Computed values

Sr₂ZnO₂I₂ [I4/mmm], 2D sheet, 1 layer by DFT-PBEsol (remark: doubtful: it includes the strain energy of another functional's geometry) => E_form -2.05 eV/atom
CaCu₂Ge [P6₃/mmc] by DFT (LDA) (remark: doubtful: it includes the strain energy of another functional's geometry) => E_form -0.30 eV/atom
IrCo₅Al₆ [Cmmm] by DFT-HSE06 (remark: doubtful: it includes the strain energy of another functional's geometry) => E_form -0.57 eV/atom
PbZnCd₂SSe₃ [Pm] by DFT-r2SCAN => E_form -0.67 eV/atom
Mg₃Hg₂Se₅ [I4̄m2] by MS1 (remark: doubtful: it includes the strain energy of another functional's geometry) => E_form -0.90 eV/atom
Rb₂AgAuH₆ [I4/mmm] by DFT-HSE06 => E_form -0.12 eV/atom
MgLa₄Ru [F4̄3m] by DFT (LDA) (remark: doubtful: it includes the strain energy of another functional's geometry) => E_form -0.15 eV/atom
Sn₂CdPb₂SeTe₄ [Amm2] by DFT-PBEsol => E_form -0.33 eV/atom
AuAsTe [Pnma] by mBEEF (remark: doubtful: it includes the strain energy of another functional's geometry) => E_form -0.10 eV/atom
Y7In2Se3 [C2/m] by DFT-r2SCAN => E_form -1.13 eV/atom
RbICl [P1̄] by DFT-HSE06 => E_form -1.43 eV/atom
W₂Mo₂Ru₁₀AgIr [Imm2] by DFT-HSE06 => E_form -0.04 eV/atom